Computed values

amorphous indium gallium oxide with an atomic In:Ga ratio of 3:1, O atom (bonded to 3 In; 3.26 Å from the defect) at interstitial H (charge -1; as a hydroxyl; nearest metals In at 2.5 Å, In at 2.6 Å, In at 2.8 Å, In at 3.0 Å and In at 3.3 Å)
functional: LAK on r2SCAN geometries
remark: such values missed their lab check; a learned potential made the glass; it may ionize in a larger cell; metals trap two of the electrons, and in HSE06 such forms are almost never as stable as charge +1
¹⁷O C_Q: 3.37 MHz

amorphous In-Ga-Zn oxide (In:Ga:Zn = 3:1:1), O atom (bonded to 2 In, 1 Ga and 1 Zn at 1.80 to 2.26 Å), defect-free, quenched sample 5
functional: LAK on r2SCAN geometries
remark: such values missed their lab check; a learned potential made the glass
¹⁷O C_Q: -2.04 MHz